DFT results

r²SCAN gives Sc4PdGa [Cm] a calculated VBM–CBM gap of 0.00 eV.
HSE06 gives Ru2I3Br3 [Pm] a calculated VBM–CBM gap of 0.82 eV.